DFT results

Formula & Symmetry & System & Method & Remark & Result \\
\hline
wurtzite gallium nitride & P6$_3$mc, No. 186 & iron in an interstitial position, charge +1, spin 3/2, about C3v symmetry & PBEsol on HSE06 geometries & - & net spin on all the Fe atoms 2.61 electrons; net spin on all the Ga atoms 0.06 electrons; net spin on all the N atoms 0.33 electrons \\
In$_2$O$_3$(111) (bixbyite, hydroxylated, bridging OH: 3.4 nm⁻²) & - & surface O atom (bonded to 3 In; 0.8 Å below the surface's top heavy atom; one of 9 alike) & r2SCAN on r2SCAN+rVV10 geometries & - & Bader charge of O (ground state) -1.25 e; Bader charge of O (with the core hole, counting its charge) -0.79 e; range of the initial-state O 1s shifts over the like atoms (highest less lowest) 0.09 eV \\
a-SiO$_2$ with an OH site density of 4.1 sites/nm² & - & reaction [C4H10O2Si]H* + MoO2Cl2 → [C4H10O2Si]MoO2Cl* + HCl at a full inhibitor layer of butyltrihydroxysilane (bound by Si(nBu)(OH)3 + H* → SiC4H11O2* + H2O; 2.8 per nm²), 1.45 nm² cell & r2SCAN+rVV10 & not checked against measurements; one patch of a glass that a learned potential made; the slab has a lower form & transition-state energy (relative to the separated reactants) -0.31 eV; activation barrier (from the adsorbed state) 0.75 eV; reaction energy (from the separated reactants to the adsorbed products) -0.48 eV; reaction energy (from the separated reactants to the separated products) -0.17 eV \\
hydroxylated monoclinic ZrO$_2$($\bar{1}$11) with 4.5 bridging OH nm⁻² & - & reaction O-H* + Hf(NMe2)4 → O-Hf(NMe2)3* + HNMe2 (Hf(NMe2)4 = tetrakis(dimethylamido)hafnium), 1.33 nm² cell, gas at 10 Pa & transition-state theory on r2SCAN+rVV10 & this method missed its lab check on sticking probabilities & log10 of the reverse rate constant in s⁻¹ (250 °C) 6.7; log10 of the reaction probability per collision (250 °C) 0.0 \\
a parallel bilayer of WSe2 midway between AbA BcB and AbA CaC stacking & - & at -4% biaxial strain, sites lettered from the bottom, anions in capitals & LDA & not checked against measurements & energy relative to AbA BcB stacking 14.90 meV per unit cell; interlayer spacing between the facing atomic planes 3.290 Å \\
amorphous In-Ga-Zn oxide (In:Ga:Zn = 3:1:2) & - & O atom (bonded to 1 In, 1 Ga and 2 Zn at 1.95 to 2.22 Å), defect-free, quenched sample 3 & r²SCAN & such values missed their lab check; a learned potential made the glass & quadrupole coupling C_Q of ¹⁷O -2.64 MHz; field-gradient asymmetry η 0.89 \\
Pt(MeCp)Me3 adsorbed on 4H-SiC(0001), with one OH on each top Si atom & - & coverage 1.02 per nm², intact & r2SCAN+rVV10 & not checked against measurements; an idealized termination & adsorption energy (negative if bound) -0.63 eV \\
Si$_2$N$_2$O glass & - & reaction Si-O + HCl → Si-Cl + H-O of one molecule with one Si-O bond, at one 1.63 Å bond picked for a low transition state and for a low product, with the attacked Si bonded to 3 O and 1 N, and the leaving O to 2 Si at an angle of 120° to the bond & r2SCAN+rVV10 & not checked against measurements; a learned potential made the glass & energy of the molecule beside the bond before it reacts (relative to the free gas and the empty glass) -0.06 eV \\
rutile magnesium fluoride & P4$_2$/mnm, No. 136 & indium substituting for magnesium & r2SCAN with HSE06 band edges & this method missed its lab check on levels & zero phonon line (hole capture at charge 0) 6.68 eV; relaxation energy (hole capture at charge 0) 1.94 eV; mean phonon energy (hole capture at charge 0) 57 meV; lower bound on the Huang Rhys factor (hole capture at charge 0) 33.8; classical barrier to nonradiative capture (hole capture at charge 0) 2.89 eV; emission width at 300 K (hole capture at charge 0) 0.88 eV \\
SiH$_2$Cl$_2$/C54-TiSi$_2$(111) (Si termination, Br precoverage 8.8 nm⁻²) & - & 1.36 nm² cell & RPBE//rev-vdW-DF2 & the same calculation in rev-vdW-DF2 missed its lab check on clean surfaces; the surface itself rearranges; the layer rearranges into a lower form than its reference; an adsorbed state may be short-lived; the search may have missed a lower arrangement of the layer; may include a further rebuilding of the surface; the layer is metastable; it binds differently on the clean surface & change in adsorption energy from the clean surface (positive if weaker) -0.21 eV \\
Al$_{0.67}$Sc$_{0.33}$N in the flat-layer P6_3/mmc-type hexagonal structure (planarity imposed), 2.08% of cation sites occupied by La & - & stress-free, one quasi-random Al31Sc16LaN48 cell & r2SCAN+rVV10 & the same calculation in HSE06 missed its lab check & theoretical band gap (counting any defect levels) 1.7 eV \\
a-Ga-Zn-O (cation ratio Ga:Zn = 1:1) & - & Zn atom (bonded to 5 O; 2.54 Å from the defect) at interstitial H (charge -1; as a hydroxyl; nearest metals Ga at 2.4 Å, Ga at 2.5 Å, Zn at 2.5 Å, Ga at 2.7 Å and Ga at 2.9 Å) & HSE06 on r2SCAN geometries & such values missed their lab check; a learned potential made the glass; metals trap two of the electrons, and in HSE06 such forms are almost never as stable as charge +1; includes a lasting rearrangement of the glass & quadrupole coupling C_Q of ⁶⁷Zn -16.2 MHz \\
first intermediate in the aqueous cleavage of the Si-N bond of Si(NH2)3-NH2 (a cluster model of silicon nitride) by water (helped by acetic acid) & - & 3 further explicit waters, etchant at 1 mol/L, associative path; at this point: adduct & ωB97M-V/SMD//B3LYP-D4 & - & Si-N Wiberg bond order (bond to the leaving group) 0.43; intrinsic atomic orbital charge on the central Si 1.71 e; intrinsic atomic orbital charge on the leaving N -0.77 e; Si-O Wiberg bond order (new bond) 0.45 \\
ZnS & F-43m & slip by 1/2[1-10] on (111), in the shuffle set, under 2% compressive biaxial strain in the plane & HSE06 on r2SCAN geometries & not checked against measurements & unstable stacking fault energy (relaxed only along the normal) 914 mJ/m² \\
La$_7$Ni$_{16}$ & I$\bar{4}$2m, No. 121 & r2SCAN structure & LAK & - & mean Fermi velocity 1.84 ×10⁵ m/s \\
reaction [Mg(NH$_3$)(H$_2$O)$_5$]²⁺ ⇌ [Mg(NH$_3$)(OH)(H$_2$O)$_4$]⁺ + H⁺ in aqueous solution & - & - & LC-ωPBE-D3(BJ)/SMD//B3LYP-D4 with no outer waters and a literature proton hydration energy & the same calculation in ωB97M-V/SMD missed its lab check; the method's mean absolute error on like measurements is 4.1 log units & pKa at 25 °C 13.4 \\
amorphous oxide with a metal composition of In:Ga:Zn = 2:2:1 & - & nearest metal to an H on metal at interstitial H (charge -1) & r2SCAN ΔSCF & not checked against measurements; a learned potential made the glass; without the cell's charged background, about 0.2 eV higher per unit of positive charge; some sites include a lasting rearrangement of the glass; most sites probably have a lower form & core-level Ga 2p binding-energy shift (relative to its element's mean in the defect-free film, mean over 10 sites where that is Ga) -0.15 eV; core-level Ga 2p binding-energy shift (relative to its element's mean in the defect-free film, lowest of 10 sites where that is Ga) -0.44 eV; core-level Ga 2p binding-energy shift (relative to its element's mean in the defect-free film, highest of 10 sites where that is Ga) 0.32 eV; core-level Ga 2p binding-energy shift (relative to its element's mean in the defect-free film, mean over the 3 sites where it's bonded to 3 O and 1 H) -0.04 eV; core-level Ga 2p binding-energy shift (relative to its element's mean in the defect-free film, mean over the 6 sites where it's bonded to 4 O and 1 H) -0.15 eV; core-level Zn 2p binding-energy shift (relative to its element's mean in the defect-free film, mean over 7 sites where that is Zn) 0.01 eV \\
dissociative electron capture by gaseous WF$_2$(NH$_2$) to form the WF$_2$⁻ anion and neutral NH$_2$ & - & - & ωB97M-V//ωB97X-D3(BJ) & not checked against measurements; a ground state's spin is unsure & thermochemical threshold energy at 0 K 2.78 eV \\
cyclic CH$_2$CH$_2$CH$_2$CH$_2$CH$_2$ adsorbed on the Ni(111) surface & - & - & detailed balance with unit sticking on rev-vdW-DF2 & this method missed its lab check on binding energies & log10 of the desorption rate constant in s⁻¹ (200 °C) 10.4; log10 of the desorption rate constant in s⁻¹ (300 °C) 11.3; log10 of the desorption rate constant in s⁻¹ (400 °C) 11.9 \\
pair of neutral Mg and W atoms in vacuum & - & lowest electronic state found, classical scattering by the repulsive part of the potential, Mg striking W at rest, by laboratory energy & scalar-relativistic r2SCAN & not checked against measurements & nuclear stopping cross section (at 113 eV) 89.7 eV Å²; nuclear stopping cross section (at 340 eV) 158 eV Å²; nuclear stopping cross section (at 1132 eV) 268 eV Å²; nuclear stopping cross section (at 3397 eV) 406 eV Å² \\
Al(CH$_3$CH(CH$_2$)CH$_3$)F$_2$* decomposition to Al(CH$_3$CH(CH$_2$)CH$_3$)F* + F* over the Al/Rh-terminated (110) surface of RhAl & - & - & harmonic transition-state theory on optB88-vdW//rev-vdW-DF2 & the same calculation in rev-vdW-DF2 missed its lab check on barriers & log10 of the forward rate constant in s⁻¹ (200 °C) 6.3; log10 of the forward rate constant in s⁻¹ (300 °C) 7.6; log10 of the forward rate constant in s⁻¹ (400 °C) 8.5; log10 of the backward rate constant in s⁻¹ (300 °C, per site at unit coverages) 12.0; log10 of the reaction probability per collision from the gas (300 °C) 0.0 \\
O3 adsorbed on bare α-MoO3(010) & - & coverage 0.77 per nm², intact & HSE06-D3//r2SCAN+rVV10 & - & adsorption energy (negative if bound) -0.13 eV \\
cubic zinc telluride & - & tantalum substituting for zinc & r2SCAN+rVV10 & - & distance from the Ta atom to its nearest neighbour, Te (charge +2) 2.68 Å; displacement of the Ta atom from the lattice site (charge +2) 0.07 Å; distance from the Ta atom to its nearest neighbour, Te (charge +1) 2.73 Å; displacement of the Ta atom from the lattice site (charge +1) 0.06 Å; distance from the Ta atom to its nearest neighbour, Te (charge 0) 2.73 Å; displacement of the Ta atom from the lattice site (charge 0) 0.15 Å \\
orthorhombic (Pca2_1) Hf$_{0.5}$Zr$_{0.5}$O$_2$(001) ferroelectric capacitor with W(110) electrodes at zero bias & - & 8 cation planes thick, ordered alloy, bcc W strained to fit the film, abrupt single-domain model, polarization counted from cubic fluorite, with 1/2 N added for each outermost cation at its top interface & TASK on r2SCAN+rVV10 geometries & not checked against measurements; such voltages were far off in lab checks, mostly with the wrong sign & built-in voltage (top electron barrier minus bottom, at zero displacement field) 0.08 V \\